Formula  Symmetry  System  Method  Calculated widest gap near the Fermi level [eV]  Calculated gap between filled and empty levels [eV]  experimental value
Al4PAsSb2  Pmm2  N_P defect, substituted fraction x = 1/4  HSE  0.645  0.645  -
anatase (titanium(IV) oxide)  -  Ge_Ti defect, substituted fraction x = 1/18  BEEF-vdW  2.164  2.164  undoped TiO2 (anatase, I41/amd): band gap = 3.2 eV
Ga4P3Sb  P3m1  -  HSE  0.211  0.211  -
Ag2AlBO4  I-4  In_Al defect, substituted fraction x = 1/4  r²SCAN  0.904  0.904  -
Mg4Zn4S5Te3  P3m1  -  TASK  1.418  1.418  -
Pb3CdSn2Se6  P1  Cd_Pb^0 defect (site 3 of 3), 24-site supercell  r²SCAN  0.689  0.689  -
InGa7Sb8  Pmm2  Si_Ga defect (site 1 of 5), substituted fraction x = 1/14  HSE  0.254  0.000  -
GeSi5  Pmm2  B_Si defect (site 3 of 7), 5% B doping  HSE  0.779  0.000  -
copper zinc tin sulphide (Cu2ZnSnS4)  I-42m  -  HSEsol  1.090  1.090  -
chalcopyrite ZnSiAs2  I-42d  -  HSE  1.790  1.790  band gap = 1.74 eV (chalcopyrite, 298 K, pseudodirect)
CdZn3S3Se  Pmm2  neutral S vacancy (site 2 of 3), 32-atom cell  DD-r2SCANH  2.993  2.993  -
K2PdF3Cl  Amm2  V_Pd^0 defect, 28-site supercell  vdW-DF  2.609  0.000  -
HgZn3Te4  R3m  Sb_Te defect (site 4 of 4), substituted fraction x = 1/16  r²SCAN  0.808  0.000  -
Rb2GeClBr3  Immm  -  vdW-DF2  1.307  1.307  -
Li5GaS4  P21/m  -  LC-ωPBE  8.786  8.786  -
CsRbNa2S2  P4mm  V_S^0 defect (site 1 of 2), 48-site supercell  DD-r2SCANH  2.494  2.372  -